NH3 adsorbed on Ru(0001) precovered with 13.8 O per nm², 1.02 nm² cell / rev-vdW-DF2 (remark: this method missed its lab check on clean surfaces) / adsorption energy, with more negative values meaning stronger binding: -0.65 eV / ΔΔE_ads vs. clean surface (positive = weaker binding): 0.53 eV
O3 on EtCp-precovered Ir(111) (1.9 EtCp/nm²), surface cell area 1.61 nm² / optB88-vdW//rev-vdW-DF2 (remark: the same calculation in rev-vdW-DF2 missed its lab check on clean surfaces; includes a transfer of charge that depends on the cell, and is probably overstated; an adsorbed state may be short-lived; only a state on top of the layer, and a chemisorbed one may have been missed; it may split as it lands) / adsorption energy, with more negative values meaning stronger binding: -0.94 eV
AlCl3/Al-terminated Al3Ta(110) with an Cl precoverage of 8.6 nm⁻², surface cell area 1.4 nm² / r2SCAN+rVV10//rev-vdW-DF2 (remark: the same calculation in rev-vdW-DF2 missed its lab check on clean surfaces; the surface itself rearranges; the layer rearranges into a higher form than its reference, and a lower one may exist; an adsorbed state may be short-lived; the layer has a lower arrangement that the search missed; may include a further rebuilding of the surface) / adsorption energy, with more negative values meaning stronger binding: 0.21 eV / ΔΔE_ads vs. clean surface (positive = weaker binding): 2.65 eV
N2O adsorbed on Mo(110) precovered with 3.6 PF3 per nm², 1.12 nm² cell / rev-vdW-DF2 (remark: this method missed its lab check on clean surfaces; an adsorbed state may be short-lived; only a state on top of the layer, and a chemisorbed one may have been missed; it may split as it lands) / adsorption energy, with more negative values meaning stronger binding: -0.13 eV
CHF3 adsorbed on Cl-terminated Si(111), with one Cl on each top Si atom, intact molecule, surface coverage 0.87 nm^-2 / r2SCAN+rVV10 (remark: not checked against measurements) / E_ad (negative values indicate attraction to the surface): -0.17 eV
CH3NCHC(CH2)OH surface species on NiSi(010) with Ni and Si in the outermost layer (axis lengths b < a < c) / RPBE//rev-vdW-DF2 (remark: the same calculation in rev-vdW-DF2 missed its lab check) / adsorption energy, with more negative values meaning stronger binding: -1.23 eV / formation energy ΔE_f with respect to gaseous CH4, H2O, NH3 and H2: 5.24 eV
Si3H8/Si-terminated Mo3Si(110) with an Cl precoverage of 8.9 nm⁻², surface cell area 1.35 nm² / optB88-vdW//rev-vdW-DF2 (remark: the same calculation in rev-vdW-DF2 missed its lab check on clean surfaces) / adsorption energy, with more negative values meaning stronger binding: -0.49 eV
Zn(C2H5)2 adsorbed on Rh(111) precovered with hexafluoroacetylacetonate at 1.3 per nm², 1.57 nm² cell, hfac: hexafluoroacetylacetonate / r2SCAN+rVV10//rev-vdW-DF2 (remark: the same calculation in rev-vdW-DF2 missed its lab check on clean surfaces; an adsorbed state may be short-lived; it may split as it lands; the slab's lower magnetic state isn't used) / adsorption energy, with more negative values meaning stronger binding: -1.44 eV
NiCp2 adsorbed on bare monoclinic HfO2(-111), intact molecule, surface coverage 0.76 nm^-2 / r2SCAN+rVV10 (remark: not checked against measurements) / E_ad (negative values indicate attraction to the surface): -1.05 eV
Ti(OiPr)4 adsorbed on bare GaN(10-10), coverage 0.55 per nm², intact / rev-vdW-DF2//r2SCAN+rVV10 (remark: not checked against measurements) / E_ad (negative values indicate attraction to the surface): -3.65 eV
WBr5* on Si-terminated tetragonal WSi2(112) precovered with 14.5 Si*/nm², surface cell area 1.24 nm² / r2SCAN+rVV10//rev-vdW-DF2 (remark: the same calculation in rev-vdW-DF2 missed its lab check on clean surfaces; it may split as it lands; the search may have missed a lower arrangement of the layer) / adsorption energy, with more negative values meaning stronger binding: -3.68 eV / ΔΔE_ads vs. clean surface (positive = weaker binding): 0.07 eV
Co(acac)3 adsorbed on Si-terminated CoSi2(111) precovered with 2.0 N(CH3)2 per nm², 1.49 nm² cell, acac: acetylacetonate / r2SCAN+rVV10//rev-vdW-DF2 (remark: the same calculation in rev-vdW-DF2 missed its lab check on clean surfaces) / adsorption energy, with more negative values meaning stronger binding: -1.05 eV
SiH2Cl2 adsorbed on fluorinated monoclinic ZrO2(001), with 7.5 bridging F per nm², coverage 0.93 per nm², intact / ωB97M-V//r2SCAN+rVV10 (remark: not checked against measurements; at best metastable, as a reacted form is lower in r2SCAN+rVV10) / E_ad (negative values indicate attraction to the surface): -0.73 eV
TiCl4 adsorbed on Al-terminated γ-TiAl(110) precovered with 8.8 CH3 per nm², surface cell area 1.37 nm² / rev-vdW-DF2 (remark: this method missed its lab check on clean surfaces; the surface itself rearranges; the layer rearranges into a higher form than its reference, and a lower one may exist; the layer has a lower arrangement that the search missed; the search may have missed a lower arrangement of the layer; may include a further rebuilding of the surface; the layer is metastable) / adsorption energy, with more negative values meaning stronger binding: -1.24 eV / ΔΔE_ads vs. clean surface (positive = weaker binding): 1.21 eV
Si2Cl6 adsorbed on Si-terminated C54-TiSi2(111) precovered with 3.3 (Cp) per nm², surface cell area 1.82 nm² / RPBE//rev-vdW-DF2 (remark: the same calculation in rev-vdW-DF2 missed its lab check on clean surfaces) / adsorption energy, with more negative values meaning stronger binding: 0.43 eV
adsorbed AsH3 on rutile TiO2(110) after chlorination to 2.6 terminal plus 2.6 bridging Cl per nm², intact molecule, surface coverage 0.87 nm^-2 / RPBE-D3//r2SCAN+rVV10 (remark: not checked against measurements; depends on the slab's thickness) / E_ad (negative values indicate attraction to the surface): -0.72 eV